DFT results

CaF2 (space group Fm-3m) | PBE+D3 | electronic permittivity: 2.28 [measured: electronic permittivity 2.06 (fluorite, at optical frequencies)]
Ba₂B₁₀O₁₇ (space group P1̄), on the r2SCAN structure | DD-r2SCANH with spin-orbit coupling | computed band gap: 9.8 eV